First-principles data

Formula & Space group & System & Functional & Result \\
\hline
cubic Co₄Ge₃Nb₄Si & P-43m & - & MACE-MPA-0 (machine-learned potential) & formation energy from the elements -0.43 eV/atom \\
Mg5Hf3 & P4/mmm & - & PET-OMat-S (machine-learned potential) & bulk modulus B 53 GPa \\
tetragonal LaPdRuSi₂ & I-4m2 & (100) surface plane, 10.3 Å film & PET-MAD-S 1.6 (machine-learned potential) & specific surface energy 1.65 J m-2 \\
Ca4Bi4O8IBr3 & Cm & - & DFT-r2SCAN & cell volume per atom 20.4 Å^3/atom \\